Calculated properties

When GePbC (space group I41md) is calculated with HSE06 (remark: doubtful: the cell's symmetry or starting geometry may have kept it from a lower structure), the density of states N(E) averaged over approximately EF ± 0.4 eV is 0.392 states/eV per atom.

We ran PBEsol on LaCePt8 (space group P4/mmm) (1 + 1 superlattice) and found that its density of states N(E) averaged over approximately EF ± 0.4 eV is 1.327 states/eV per atom, its Voigt–Reuss–Hill shear modulus is 28.61 GPa, its polycrystalline Young's modulus (Hill) is 81.52 GPa, its isotropic Poisson ratio (VRH) is 0.424, its longitudinal sound speed in the polycrystalline material is 3.616 km s⁻¹ and its transverse elastic wave velocity in the polycrystal is 1.310 km s⁻¹.

When NbMoNi6 (space group P-6m2) (1 + 1 superlattice) is calculated with MGGAC, the density of states N(E) averaged over approximately EF ± 0.4 eV is 0.756 states/eV per atom.

When Zr8MnNi (space group C2/m) (1 + 1 superlattice) is calculated with r²SCAN, the density of states N(E) averaged over approximately EF ± 0.4 eV is 1.108 states/eV per atom.

We ran r²SCAN on SrMg2Sn2 (space group I4/mmm) and found that its density of states N(E) averaged over approximately EF ± 0.4 eV is 0.311 states/eV per atom.

We ran LDA on CdSbP (space group R3m) and found that its density of states N(E) averaged over approximately EF ± 0.4 eV is 0.349 states/eV per atom.

We ran PBEsol on HfZrCN (space group P-6m2) (2 + 2 superlattice) and found that its density of states N(E) averaged over approximately EF ± 0.4 eV is 0.288 states/eV per atom.

When NbPd2 (space group Immm) is calculated with LDA, the density of states N(E) averaged over approximately EF ± 0.4 eV is 0.604 states/eV per atom.

We ran rMS-RPBEl on MnFe2Si (space group Fm-3m) and found that its density of states N(E) averaged over approximately EF ± 0.4 eV is 0.724 states/eV per atom and its largest single-site spin moment (m_max) is 2.600 μ_B.

We ran r²SCAN on YAuCd (space group P4/mmm) and found that its density of states N(E) averaged over approximately EF ± 0.4 eV is 0.416 states/eV per atom.

We ran OFR2 on W2Pd4CdAu (space group R-3m) (1 + 1 superlattice) and found that its density of states N(E) averaged over approximately EF ± 0.4 eV is 0.745 states/eV per atom.

We ran rev-vdW-DF2 on TaNbN2 (space group Pmma) (1 + 1 superlattice) and found that its density of states N(E) averaged over approximately EF ± 0.4 eV is 0.192 states/eV per atom.

We ran r²SCAN on Nb5V5Pd2 (space group Pmma) (2 + 2 superlattice) and found that its density of states N(E) averaged over approximately EF ± 0.4 eV is 1.018 states/eV per atom.

When Sc2NiPd (space group P4/mmm) (1 + 1 superlattice) is calculated with OFR2, the density of states N(E) averaged over approximately EF ± 0.4 eV is 0.677 states/eV per atom.

When Mg2LaSmCu4 (space group P-3m1) (2 + 2 superlattice) is calculated with PBEsol, the density of states N(E) averaged over approximately EF ± 0.4 eV is 1.492 states/eV per atom, the spin polarisation near the Fermi level is 59.86 % and the largest single-site spin moment (m_max) is 5.508 μ_B.

We ran rSCAN on bcc Au and found that its density of states N(E) averaged over approximately EF ± 0.4 eV is 0.269 states/eV per atom.

When La2Cu2Zn4SiGe (space group Pmm2) (1 + 1 superlattice) is calculated with SOGGA, the density of states N(E) averaged over approximately EF ± 0.4 eV is 0.377 states/eV per atom.

We ran AM05 on BaAg2 (space group P6/mmm) and found that its density of states N(E) averaged over approximately EF ± 0.4 eV is 0.443 states/eV per atom.

When Ca2Pd4SnGeSi2 (space group P4mm) (1 + 1 superlattice) is calculated with HSE06, the density of states N(E) averaged over approximately EF ± 0.4 eV is 0.392 states/eV per atom.

We ran SCAN+rVV10 on CaMnSbH (space group P4/nmm) (remark: not the ground state) and found that its density of states N(E) averaged over approximately EF ± 0.4 eV is 0.457 states/eV per atom, its spin polarisation near the Fermi level is -13.31 % and its largest single-site spin moment (m_max) is 3.432 μ_B.

When Sr3Ca3Sn2O (space group P3m1) (1 + 1 superlattice) is calculated with optB86b-vdW (remark: doubtful: the average over energy may be far from the value at the Fermi level itself, and can even change the other way), the density of states N(E) averaged over approximately EF ± 0.4 eV is 0.294 states/eV per atom.

When SrMg2CuIn (space group I4mm) is calculated with HSE06, the density of states N(E) averaged over approximately EF ± 0.4 eV is 0.487 states/eV per atom.

We ran PBEsol on NbB2 (space group R-3m) and found that its density of states N(E) averaged over approximately EF ± 0.4 eV is 0.148 states/eV per atom.

We ran PBEsol on Fe4PtNi (space group P6/mmm) and found that its density of states N(E) averaged over approximately EF ± 0.4 eV is 1.224 states/eV per atom, its spin polarisation near the Fermi level is 24.52 %, its largest single-site spin moment (m_max) is 1.833 μ_B and its orbital part of the moment on the most strongly magnetic element is 0.045 μ_B.